{"compound": "cubic indium phosphide", "space_group": "F-43m", "system": "Mn_In, charge -1, spin 5/2, about Td symmetry, nucleus: P with 4 In at 2.56 Å, 10.55 Å from the atom with the most spin, mean of 12 alike", "method": "r2SCAN on HSE06 geometries", "remark": "the isotropic part lacks core polarization", "³¹P Fermi contact hyperfine constant [MHz]": 0.97, "dipolar ³¹P hyperfine coupling T (A∥ = A_iso + 2T) [MHz]": 0.08}
{"compound": "reaction Pt(CH3)3(Cp)* → Pt(cyclo[CCHCHCHCH])(CH3)3* + H* on Pt(111)", "method": "harmonic transition-state theory on optB88-vdW//rev-vdW-DF2", "remark": "the same calculation in rev-vdW-DF2 missed its lab check on barriers; an adsorbate's ring lies on the surface, and has nearly left its metal; a pose with a barely broken bond is lower; the barrier may be too low, as DFT didn't follow the whole path", "log10 of the backward rate constant in site⁻¹ s⁻¹ at 300 °C and unit coverages": -3.7}
{"compound": "O/W(110) at a coverage of 10.6 atoms/nm²", "system": "recoil ejection of W from the surface, W given 17.97 eV along the outward surface normal, 10 W-W and 3 W-O bonds to the rest of the surface, Δz = 1.16 Å below the highest atom, 0.85 nm² cell, 0 K, single run", "method": "r2SCAN molecular dynamics", "PE gain (t = 13.65 fs) [eV]": 1.94, "PE gain (t = 25.17 fs) [eV]": 3.12, "PE gain (t = 39.76 fs) [eV]": 5.20, "PE gain (t = 52.59 fs) [eV]": 5.68, "PE gain (t = 69.16 fs) [eV]": 7.39, "PE gain (t = 86.98 fs) [eV]": 10.09}
{"compound": "reaction (Cp)* → cyclo[CCHCHCHCH]* + H* on Si-terminated PtSi(011) (axes b < a < c) precovered with 15.8 Si per nm²", "system": "A = 1.58 nm²", "method": "rev-vdW-DF2", "remark": "this method missed its lab check on clean surfaces' barriers; the surface itself rearranges; the layer rearranges into a lower form than its reference; an adsorbed state may be short-lived; the search may have missed a lower arrangement of the layer", "ETS − E(separately adsorbed products) [eV]": 1.69}
{"compound": "zinc blende SiGe", "space_group": "F-43m", "system": "(P_Ge–O_i) defect complex, an ordered alloy, charge 0, spin 1/2, about Cs symmetry, nucleus: Si with 4 Ge at 2.40 to 2.41 Å, 5.99 Å from the atom with the most spin, mean of 2 alike", "method": "DD-PBE0 on HSE06 geometries", "remark": "this charge is never the stable one; probably depends on the cell's size; sensitive to the k-mesh", "local spin population from Voronoi analysis [electrons]": 0.014}
{"compound": "the reaction RuCl4* → RuCl3* + Cl* on Al-terminated RuAl(100) precovered with 16.7 H per nm²", "system": "1.07 nm² cell", "method": "optB88-vdW//rev-vdW-DF2", "remark": "the same calculation in rev-vdW-DF2 missed its lab check on clean surfaces' barriers; the layer rearranges into a higher form than its reference, and a lower one may exist; any barrier to entering the layer is left out", "TS energy vs. gas-phase reactant [eV]": -6.36}
{"compound": "reaction Co(tmeda)Cl2* → Co(CH3N(CH3)CH2CHN(CH3)CH3)Cl2* + H* on Si-terminated CoSi2(111) precovered with 6.1 Co per nm²", "system": "1.49 nm² cell, tmeda: tetramethylethylenediamine", "method": "harmonic transition-state theory on RPBE//rev-vdW-DF2", "remark": "an adsorbed state may be short-lived; the barrier may be too high, as the path starts above the reactants' lowest state; may be too fast, as any rise to the separated fragments isn't counted", "lg(k_fwd/s⁻¹) at 200 °C": -4.7, "lg(k_fwd/s⁻¹) at 300 °C": -1.9, "lg(k_fwd/s⁻¹) at 400 °C": 0.2}
{"compound": "gaseous W(CO)5(NMe3)", "system": "name: pentacarbonyl(trimethylamine)tungsten", "method": "ωB97M-V//ωB97X-D3(BJ)", "W(5d) character of the hole left by vertical ionisation [%]": 62, "O(2p) character of the hole left by vertical ionisation [%]": 20, "C(2p) character of the hole left by vertical ionisation [%]": 14, "r_rms of the orbital vacated on vertical ionisation [Å]": 1.9}
{"compound": "bare hexagonal La2O3(0001)", "system": "F atom (in F4S; bonded to S, and to La of the surface; F-S 1.85 Å, F-surface La 2.73 Å) of reacted SF6 (split into F4S (on La) and 2 × F (on La)), coverage 0.83 per nm²", "method": "r2SCAN on r2SCAN+rVV10 geometries", "remark": "other products may be lower", "Bader atomic charge q(F) in the electronic ground state [e]": -0.68}
{"compound": "amorphous InGaZnO4 surface with 6.9 OH groups per nm²", "system": "band of the umbrella of CH3 bonded to C (mixed with the wag of CH2 bonded to C and N; 2 modes per cell) at the reacting site before the step O-SiH2(NEt2)* + H2O → O-SiH2(OH)* + HNEt2 (earlier: SiH2(NEt2)2 binds at O-H and loses NEt2 as HNEt2), simulation cell of 1.2 nm²", "method": "PBEsol", "remark": "not checked against measurements; one small patch, and a learned potential made the glass", "infrared intensity per cell for polarization perpendicular to the surface [km/mol]": 1.3}
{"compound": "missing O atom near the interface of amorphous HfO2 with amorphous Al2O3", "system": "within a-Al2O3, 5.0 Å beyond interface 1, first shell of 3 Al", "method": "HSE06", "remark": "one site in one model; a metastable level; includes a wider rearrangement of the stack; not converged with the cell's size; an unsure charge correction; this method missed its lab check; includes rebonding", "vertical defect level above the valence band edge of amorphous HfO2, charge state +1 to 0 [eV]": 5.36, "relaxation energy after the vertical transition from charge +1 to 0 [eV]": 2.12, "vertical defect level above the valence band edge of amorphous HfO2, charge state 0 to +1 [eV]": 0.75, "relaxation energy after the vertical transition from charge 0 to +1 [eV]": 2.49, "mass-weighted structural difference between the equilibrium geometries in charge states +1 and 0 [amu^½ Å]": 27.6}
{"compound": "NiSi", "space_group": "Pnma", "system": "added Cl atom, having taken the site of one Si, which it pushed off", "method": "r2SCAN", "remark": "another form has nearly the same energy", "Δr(Cl, nearest ideal Si site) [Å]": 0.45}
{"compound": "dissociation of adsorbed CH2 into adsorbed CH and H on the Si/Ti-terminated Ti5Si3(0001) surface", "method": "r2SCAN+rVV10//rev-vdW-DF2", "remark": "not checked against measurements; run without spin, with rev-vdW-DF2's change with spin added; the program warned about an electronic state", "ΔE of reaction with adsorbates at infinite separation [eV]": -1.10}
{"compound": "nitrided SiO2 on the polar faces of 4H-SiC", "system": "C atom (bonded to 4 Si at 1.94 to 1.96 Å; 1.2 Å from the defect's centre; 0.6 Å into the 4H-SiC from the interface at the C face (000-1) of 4H-SiC) at an O vacancy (charge 0; 0.6 Å into the amorphous SiO2 from the interface at the C face (000-1) of 4H-SiC) in a stack", "method": "HSE06 ΔSCF", "remark": "atoms' shifts narrowly missed their lab check; one small model of the interface; a lower structure may be missing", "C 1s core-level shift relative to the mean binding energy inside defect-free 4H-SiC [eV]": 1.03}
{"compound": "wurtzite CdS (P63mc) with Cl on 1.39% of the S sites (2.8×10²⁰ cm⁻³)", "system": "periodic array of neutral dopants, at the undoped r2SCAN+rVV10 lattice, no spin-orbit coupling", "method": "TASK on r2SCAN geometries", "remark": "not checked against measurements", "Fermi level relative to the conduction band minimum in the rigid-band model of the undoped host with the same number of electrons [eV]": 0.571, "Fermi-level density of states N(EF) for the same number of electrons in rigid host bands [per eV per cm³]": 8.9e+20}
{"compound": "zinc blende boron nitride", "system": "(Si_B–V_N) defect complex, charge 0, spin 1, about C3v symmetry, nucleus: Si with 3 N at 1.85 Å and 3 B at 2.18 Å, part of the defect and with the most spin", "method": "HSE06", "local spin population from Voronoi analysis [electrons]": 0.360, "s contribution to the site's PAW-sphere spin magnetisation [electrons]": -0.009, "p-projected spin magnetization within the atom's PAW sphere [electrons]": 0.133, "d contribution to the site's PAW-sphere spin magnetisation [electrons]": 0.093}